formula  space group  system  functional  theoretical band gap [eV]
IrPtSi2  P2_1/m  -1.5% biaxial strain in the (100) plane  RPBE  0.0
Cd2Zn6S7Se  P3m1  +1.6% biaxial strain in the (0001) plane  PBEsol+D3  1.5
Al2GaN6Sc3  Cm  on the lattice of Sc3InAl2N6  DFT (r2SCAN)  3.0
Cu2InO4Sc  P-3m1  +3% biaxial strain in the (0001) plane, other dimensions held  hybrid DFT (HSE06)  1.9